Simulation summary

According to r²SCAN+rVV10, wurtzite GaN with As on 4.17% of the anion sites (stress-free, Ga48N46As2 cell) (remark: not checked against measurements) has a lattice constant a of 3.210 Å and a lattice constant c of 5.227 Å.